First-principles data

MACE-MPA-0+D3(BJ) (machine-learned potential) gives ordered AcOBr$_{0.5}$Cl$_{0.5}$ (No. 99) an AcOCl–AcOBr mixing energy (P4/nmm endmembers as reference) of 6.503 meV per atom.